Simulation summary

Within HSE06 hybrid DFT, a Si vacancy with added 2 H near the interface of HfO2/SiO2 on Si(001) (3.0 Å into the Si from interface 1, the upper (001) face of Si against SiO2) (remark: one site in one model; this method missed its lab check) is found to have a transition level above valence band of Si (0/-1) of 0.95 eV.